DFT results

YAlInN3 (space group No. 156) / PBEsol / lattice parameter a 3.232 Å / c 7.784 Å / theoretical density 6.431 g cm⁻³ / average nearest-neighbor distance ⟨d_NN⟩ 2.235 Å